Calculated properties

crystal & symmetry & case & method & remark & result & experimental value \\
\hline
MgSn$_5$O$_6$ & P4mm & at 1.5 GPa & PET-MAD-S 1.6+D3(BJ) (machine-learned potential) & doubtful: the cell isn't fully relaxed & cell volume per atom 16.7 Å³ per atom & - \\
Ta$_4$RhAl & I422 & - & HSE06 & - & electronic density of states near the Fermi level (within about 0.2 eV) 0.741 states/eV per atom; elastic constant C$_{11}$ 257.6 GPa; elastic constant C$_{12}$ 204.6 GPa; elastic constant C$_{13}$ 175.4 GPa; elastic constant C$_{33}$ 292.6 GPa; elastic constant C$_{44}$ -10.01 GPa & - \\
Al$_2$STe$_2$ & C2/m & - & r2SCAN+D3(BJ) & - & cell volume per atom 30.1 Å³ per atom & - \\
LaY$_4$ & R$\bar{3}$m & - & r2SCAN & - & lattice constant a 3.642 Å; c-axis length 44.30 Å; ρ 4.842 g/cm³; average nearest-neighbor distance ⟨d$_{NN}$⟩ 3.597 Å; minimum Y–neighbor distance d$_{min}$ 3.586 Å & - \\
Fe$_2$Co$_3$Ga & P$\bar{3}$m1 & +1% equibiaxial strain in (0001) & MACE-MPA-0 (machine-learned potential) & - & E$_{strained}$ − E$_{unstrained}$ 3.280 meV per atom; average in-plane stress (σ$_{xx}$ + σ$_{yy}$)/2 (tensile > 0) 4.387 GPa & - \\
N-niobium pentoxide & - & -3.6% equibiaxial strain in (001) & M08-SO & - & computed smallest direct gap 6.962 eV & unstrained Nb2O5 (orthorhombic, Pbam): band gap 3.5 eV \\
TlGeBiI$_6$ & P312 & - & MS0 & doubtful: it includes the strain energy of another functional's geometry & E$_f$ -0.53 eV atom⁻¹ & - \\
In$_4$GaScN$_6$ & Pmm2 & - & v2-sregTM & - & computed band gap 0.57 eV & - \\